Relaxed structures from a DFT study of the reaction Si3H8* → SiH3SiH2* + SiH3* on Si-terminated TaSi2(10-12) precovered with 7.9 CH3O per nm²

They can include metastable forms and reference structures, such as a clean host or a free molecule. Learned potentials proposed many of the starting structures, and made any amorphous part.

A slab (C12H36O12Si60Ta27), relaxed in rev-vdW-DF2 with the first 45 atoms held:
147
Lattice="14.3049 0 0 -4.6427 10.6756 0 0 0 27.5" pbc="T T F"
Si 10.787 1.638 6
Si 6.519 2.264 6.038
Si -0.298 5.197 6
Si 9.74 5.822 6.038
Si 2.923 8.755 6
Si -1.344 9.381 6.038
Si 13.721 0.529 6.488
Si 2.636 4.087 6.488
Si 5.857 7.646 6.488
Ta 8.317 0.564 6.88
Si 4.068 1.101 6.86
Ta 11.538 4.123 6.88
Si 7.289 4.66 6.86
Ta 0.454 7.681 6.88
Si 10.509 8.218 6.86
Ta 0.257 3.004 7.31
Ta 3.478 6.563 7.31
Ta 6.698 10.121 7.31
Ta 1.67 0.107 7.74
Ta 4.891 3.665 7.74
Ta 8.112 7.224 7.74
Si 9.069 3.049 7.759
Si -2.015 6.607 7.759
Si 1.205 10.166 7.759
Si 12.182 1.921 8.132
Si 1.098 5.48 8.132
Si 4.319 9.038 8.132
Si 6.761 2.045 8.581
Si 2.493 2.671 8.62
Si 9.981 5.604 8.581
Si 5.714 6.229 8.62
Si -1.103 9.162 8.581
Si 8.935 9.788 8.62
Si 9.695 0.936 9.069
Si -1.389 4.494 9.069
Si 1.831 8.053 9.069
Si 0.042 1.508 9.442
Si 3.263 5.067 9.442
Si 6.483 8.625 9.442
Ta 4.291 0.971 9.461
Ta 7.512 4.53 9.461
Ta 10.733 8.088 9.461
Ta 10.536 3.411 9.891
Ta -0.548 6.97 9.891
Ta 2.672 10.528 9.891
Ta 11.956 0.509 10.254
Si 5.06 3.447 10.302
Ta 0.86 4.099 10.297
Ta 4.09 7.644 10.281
Si -2.802 10.554 10.326
Si 8.279 7.016 10.395
Si 8.195 2.324 10.659
Si 11.406 5.881 10.729
Si 0.32 9.434 10.693
Si 12.783 3.097 11.13
Si 4.915 10.187 11.13
Si 2.679 2.448 11.219
Si 5.898 6.019 11.222
Si 9.126 9.521 11.246
Si 1.69 6.662 11.274
Si 8.927 4.912 11.679
Si -2.182 8.448 11.749
Si 5.664 1.367 11.758
Ta 0.232 1.427 12.002
Ta 3.508 4.982 11.987
Ta 6.688 8.52 11.994
Si 2.513 9.017 12.144
Si 10.406 1.894 12.199
Si -0.736 5.508 12.185
Ta 6.579 3.78 12.348
Ta 3.368 0.226 12.387
Ta 9.785 7.353 12.56
Ta 7.986 0.937 12.745
Si 12.188 0.234 12.802
Ta 11.166 4.379 12.836
Si 1.031 3.811 12.921
Si 4.351 7.611 12.914
Ta 0.095 8.048 12.886
Si 4.178 2.82 13.116
Si -3.609 9.974 13.12
Si 7.052 6.266 13.504
Si 8.861 3.258 13.588
Si 12.745 2.497 13.675
Si -2.267 6.71 13.738
Si 1.084 10.407 13.652
Si 5.258 10.161 13.752
O 3.526 1.604 14.188
Si 2.619 5.815 14.207
O 8.612 6.606 14.28
O 10.107 8.914 14.359
O 1.528 7.139 14.529
O 1.383 4.506 14.603
O -1.225 7.69 14.722
O 11.698 5.418 14.881
O 6.171 6.065 14.936
H 8.426 9.948 15.071
O 5.578 0.118 15.303
O 5.851 10.074 15.34
O 12.579 2.298 15.355
H 9.312 5.017 15.431
C 9.246 9.311 15.433
H 2.265 0.678 15.507
C 2.86 1.6 15.451
H 2.191 2.466 15.53
C 8.99 6.062 15.549
H 7.362 1.186 15.6
H -0.332 3.944 15.6
H 4.587 4.088 15.582
C 0.468 4.677 15.705
H 0.058 5.691 15.657
O 3.35 5.769 15.706
C 1.753 7.904 15.741
H 2.727 8.417 15.673
H 5.003 7.551 15.795
H 6.739 7.922 15.752
H 0.971 8.657 15.823
H -1.271 9.473 15.776
H 0.033 1.339 15.944
H 5.869 2.101 15.901
H 9.817 6.669 15.935
C 6.009 7.112 15.887
C -1.546 8.419 15.919
H 8.812 8.42 15.894
C 6.333 1.102 15.995
H -2.62 8.334 16.135
H 8.138 6.101 16.238
H 9.845 9.852 16.182
H 3.603 1.606 16.262
C 13.36 1.655 16.341
C 3.989 4.665 16.31
C 11.832 5.122 16.274
H 9.637 1.009 16.361
H 12.03 4.051 16.388
C 5.161 10.598 16.465
H 1.021 4.528 16.644
H 1.758 7.239 16.615
H 4.185 10.103 16.614
H 12.823 0.775 16.729
H -1.663 5.717 16.719
H 3.249 3.999 16.788
H 10.902 5.361 16.81
H -0.97 8.004 16.761
H 6.114 6.692 16.904
H 6.379 0.822 17.062
H 4.673 5.036 17.087
H -0.774 2.352 17.182
H 5.782 10.418 17.358
